Simulation summary

formula & symmetry & case & theory & remark & result \\
\hline
CaAuZn2Si & I4mm & -3.6% uniaxial strain along [100] & DFT-LDA & - & electronic DOS in a window of about ±0.2 eV centered on the Fermi energy 0.335 states/eV per atom; strain energy 7.352 meV atom⁻¹; stress along the uniaxial loading direction (positive for tension) -3.180 GPa \\
CoAl₇ intermetallic & P2/m, No. 10 & on the lattice of AgAl7 & hybrid DFT (HSE06) & - & electronic DOS in a window of about ±0.2 eV centered on the Fermi energy 0.383 states/eV per atom \\
NbZr₂C (niobium zirconium carbide) & Cmcm, No. 63 & - & DFT-LDA & - & electronic DOS in a window of about ±0.2 eV centered on the Fermi energy 0.841 states/eV per atom \\
Sr₂NiCu intermetallic & R3m, No. 160 & on the lattice of Sr2AuCu & rSCAN & - & electronic DOS in a window of about ±0.2 eV centered on the Fermi energy 0.735 states/eV per atom \\
Mg₂Y intermetallic & I4/mmm, No. 139 & - & DFT (PBEsol) & - & electronic DOS in a window of about ±0.2 eV centered on the Fermi energy 0.920 states/eV per atom; average Fermi velocity 4.224 10⁵ m/s; G_Hill 24.26 GPa; modulus of elasticity (Hill average) 60.60 GPa; elastic constant C11 65.11 GPa; elastic constant C12 21.06 GPa \\
Au₂AgSn₂ intermetallic & P3̄m1, No. 164 & on the lattice of Pd2AgSn2 & SOGGA & doubtful & electronic DOS in a window of about ±0.2 eV centered on the Fermi energy 0.343 states/eV per atom \\
Pt₂TiSSe₅ & P3m1, No. 156 & - & rVV10 & - & electronic DOS in a window of about ±0.2 eV centered on the Fermi energy 0.229 states/eV per atom; G_Hill 26.66 GPa; modulus of elasticity (Hill average) 67.17 GPa; elastic constant C11 136.7 GPa; elastic constant C12 42.82 GPa; elastic constant C13 27.47 GPa \\
MoZn3 & Pm-3m & - & DFT (r2SCAN) & - & electronic DOS in a window of about ±0.2 eV centered on the Fermi energy 0.214 states/eV per atom; average Fermi velocity 5.434 10⁵ m/s \\
CuAl intermetallic & P4/mmm, No. 123 & - & LDA+SOC & - & electronic DOS in a window of about ±0.2 eV centered on the Fermi energy 0.303 states/eV per atom \\
In₃AlSe₆ (indium aluminum selenide) & R3, No. 146 & -1.5% biaxial strain in the (0001) plane & DFT (PBEsol) & - & electronic DOS in a window of about ±0.2 eV centered on the Fermi energy 0.103 states/eV per atom; strain energy 4.545 meV atom⁻¹; mean in-plane normal stress in the tension-positive convention -2.051 GPa \\
SbSO & I4/mmm, No. 139 & +2% uniaxial strain along [110] & DFT (PBEsol) & - & electronic DOS in a window of about ±0.2 eV centered on the Fermi energy 0.115 states/eV per atom; strain energy 4.096 meV atom⁻¹; stress along the uniaxial loading direction (positive for tension) 3.663 GPa \\
HfNbCGa & P6₃mc, No. 186 & - & HISS & - & electronic DOS in a window of about ±0.2 eV centered on the Fermi energy 0.218 states/eV per atom \\